First-principles data

Sc4PN3 (Pm-3m) by HSE06 (remark: doubtful: the cell and its end members may not have kept one structure) → energy of mixing ΔE_mix (reference states: ScN and ScP, both in space group Fm-3m) 391.9 meV atom⁻¹